Computed values

- reaction Ir(MeCp)(chd)* → Ir(chd)* + (MeCp)* on Ir(111) precovered with 5.6 CO per nm², 1.61 nm² cell, chd: 1,3-cyclohexadiene: harmonic transition-state theory on rev-vdW-DF2 (remark: this method missed its lab check on clean surfaces' barriers; includes a transfer of charge that depends on the cell, and is probably overstated; DFT didn't follow the whole path) log10 k_fwd (s⁻¹) at 200 °C 3.9, log10 k_fwd (s⁻¹) at 300 °C 5.4, log10 k_fwd (s⁻¹) at 400 °C 6.4